Simulation summary

* hexagonal Ba3Mg3CuAu2 (P-62m): AM05 electronic DOS in a window of about ±0.4 eV centered on the Fermi energy 0.688 states/eV per atom